* Sc₃Fe₂ (P4₁32): r2SCAN modulus of rigidity 19 GPa, E-modulus 53 GPa
* V₁₂Al₃C₈ (P6₃/mcm): r2SCAN modulus of rigidity 160 GPa, E-modulus 383 GPa
* ErFe₄Ge₂ (P4₂/mnm), spin-unpolarized: r2SCAN crystal density 9.45 g/cm3, DOS(EF) 1.657 per eV per atom
* Sc₂GeSe₅ (C2/c): r2SCAN+rVV10 magnetization M 0.00 Bohr magnetons per atom
* LiBa3RuIrO9 (P63mc): HSE06 HSE06 Young's modulus 97 GPa, shear modulus (HSE06) 37 GPa, bulk modulus of elasticity 86 GPa
* PdInF₅ (C2/c): r2SCAN heat of formation -2.14 eV atom⁻¹
* W₂As₃ (C2/m), spin-unpolarized: r2SCAN+rVV10 crystal density 10.63 g/cm3, cohesive energy 5.13 eV atom⁻¹, DOS(EF) 0.183 per eV per atom
* Ti₂VAl (Cmcm): r2SCAN B0 119 GPa
* Ag2(NO3)F (P-6m2), (10-10) surface: r2SCAN surface energy per unit area 0.04 J m⁻²
* Ni₂OsO₄ (I4₁/amd): r2SCAN+U magnetization M 0.00 Bohr magnetons per atom
* La3Au5Si2 (P-6m2): r2SCAN V/N 23.2 Å3/atom
* LuCo (Pm-3m): r2SCAN magnetization M 0.00 Bohr magnetons per atom
* Fe4CoAl5 (P4/m), double counting: fixed, bands: r2scan, kelvin: 600: r2SCAN+DMFT at 600 K with a fixed double counting DMFT magnetic-ion character of the band-edge states (lesser of the two edge values, 0 if there is no gap or a broad band defines it) 0.00 %
* BeAl₂SnN₄ (Pmn2₁): r2SCAN+rVV10 crystal density 4.64 g/cm3, cohesive energy 5.35 eV atom⁻¹
* LaMn2PN (Cmcm): r2SCAN modulus of rigidity 81 GPa, E-modulus 194 GPa
* SrCaTi2O6 (Cmcm): r2SCAN magnetization M 0.00 Bohr magnetons per atom
* Hf2TiNbGa2 (Pmc21): r2SCAN heat of formation -0.42 eV atom⁻¹
* Nb6BeSn (Pm-3), (321) surface: r2SCAN surface energy per unit area 1.88 J m⁻²
* Co₅Ni (P6̄2m), double counting: fixed, bands: r2scan, kelvin: 300: r2SCAN+DMFT at 300 K with a fixed double counting DMFT magnetic-ion character of the band-edge states (lesser of the two edge values, 0 if there is no gap or a broad band defines it) 0.00 %
* SrTa2O4 (Pbcm), no spin: r2SCAN crystal density 9.14 g/cm3, cohesive energy 7.02 eV atom⁻¹
* ScGeNbO₆ (P4₂nm): r2SCAN crystal density 5.15 g/cm3, decomposition energy (negative if stable) 64 meV per atom, cohesive energy 6.27 eV atom⁻¹
* LiZn2FeS4 (Pmc21), (110) surface: r2SCAN work function 5.93 eV
* Li2CrNbO4 (P63/mmc): r2SCAN magnetization M 0.00 Bohr magnetons per atom
* Er₂Mo₄Mn₃B₆ (R3̄m): r2SCAN heat of formation -0.46 eV atom⁻¹
* K4MgTi4Te9 (P3m1): r2SCAN heat of formation -1.02 eV atom⁻¹
* TiFeAl (Cmcm): r2SCAN B0 129 GPa
* CoPdP (Pnma): r2SCAN V/N 12.2 Å3/atom
* Sr3MgGeP4 (P21/c): r2SCAN crystal density 3.43 g/cm3, decomposition energy (negative if stable) 55 meV per atom, cohesive energy 3.75 eV atom⁻¹
* NbVN₂ (P6₃/mmc): PBEsol+DMFT at 600 K with a fixed double counting, paramagnetic DMFT gap in the paramagnetic phase 0.0 eV, DMFT mass enhancement 1/Z 2.18, γ_DMFT per f.u. 11.8 mJ/(mol K²), highest DMFT-calculated instantaneous local moment along the quantization axis 2.01 Bohr magnetons, maximum single-axis long-lived local moment of the paramagnetic phase from DMFT 1.08 Bohr magnetons
* Mn2O(PO4) (C2/c): a study of an altermagnet's splitting in HSE06 (with r2SCAN+U's k-mesh correction) (remark: from a coarse k-mesh) HSE06 mean altermagnetic band splitting 0.068 eV
* Cu₂CdSiS₄ (I4̄2m): HSE06 theoretical band gap Eg 2.36 eV; vs experiment: Cu2CdSiS4 (orthorhombic, Pmn21): band gap 2.45 eV
* HfTaFe₄ (F4̄3m): r2SCAN maximum local magnetic moment 2.39 Bohr magnetons, Js 1.04 T, absolute spin polarisation at the Fermi level 2 %, energy advantage of parallel spin alignment over the best alternative arrangement 109 meV per magnetic atom